| compound | space group | case | theory | work function Φ [eV] |
|---|---|---|---|---|
| hafnium indium carbide MAX phase(10-10) | - | - | r2SCAN | 3.89 |
| tetragonal Fe5Al2B(1 0 1) | I4/mcm | - | r2SCAN | 4.42 |
| hexagonal ScNb2B6(11-26) | P6/mmm | - | r2SCAN | 4.04 |
| monoclinic Hf3CuSi3(2 0 -1) | C2/m | - | r2SCAN | 4.50 |
| Tb2Mg3Ni2 | Cmmm | (111) surface, no spin | r2SCAN | 3.56 |
| orthorhombic La2Te5(0 1 0) | Cmcm | - | r2SCAN+rVV10 | 5.24 |
| orthorhombic ordered LiMg0.25Hg0.75(0 1 3) | Immm | - | r2SCAN | 3.08 |
| tetragonal Nb5Ga3(2 1 1) | I4/mcm | - | r2SCAN | 3.69 |
| tetragonal DyPt2Si2(1 0 1) | P4/nmm | - | r2SCAN | 3.45 |
| hexagonal Zr5Pb3(11-20) | P6_3/mcm | - | r2SCAN | 4.38 |
| tetragonal MnCoGa2(1 0 1) | P4/mmm | - | r2SCAN | 4.26 |
| Rh5Pt2 | I4/mmm | (103) surface | r2SCAN | 4.91 |
| B2 CoBe(2 1 0) | - | - | r2SCAN | 4.45 |
| HoMn2 | P63/mmc | (10-10) surface | r2SCAN | 3.43 |
| rhombohedral Zr3N2(11-20) | R-3c | - | r2SCAN+rVV10 | 3.44 |
| orthorhombic HfZrSb(0 0 1) | Pnma | - | r2SCAN | 3.93 |
| LaTi2N2 | Immm | (103) surface | r2SCAN | 2.84 |
| hexagonal BaGaGe(11-20) | P6_3/mmc | - | r2SCAN | 3.23 |
| CaZn5 | P6/mmm | (21-32) surface | r2SCAN | 3.92 |
| Sc3AuO | Imma | (121) surface | r2SCAN+rVV10 | 2.76 |
| Ho6BiO12 | R-3 | (21-31) surface | r2SCAN | 5.87 |
| NbPt2 | Immm | (001) surface | PBEsol | 5.33 |
| monoclinic ZnTi5N6(1 0 -1) | C2/m | - | r2SCAN | 2.83 |
| trigonal Fe2Ga3(11-20) | P-3m1 | - | r2SCAN | 4.62 |
| tetragonal Ca5Hg3(0 0 1) | I4/mcm | - | r2SCAN | 3.00 |
| triclinic Hg8Bi(1 1 1) | P-1 | - | r2SCAN+rVV10 | 4.19 |
| hexagonal ScHfN2(10-11) | P6_3/mmc | - | r2SCAN | 3.21 |
| cubic Co8N(1 1 0) | Fm-3m | - | r2SCAN | 4.52 |
| trigonal V2Mn3Al(11-20) | P-3m1 | - | r2SCAN | 4.60 |
| Mo5Ge3 | I4/mcm | (211) surface | PBEsol | 4.57 |
| tetragonal Zr3In(2 1 1) | P4/mmm | - | r2SCAN+rVV10 | 3.70 |
| NiGaSn | F-43m | (100) surface, no spin | r2SCAN | 4.34 |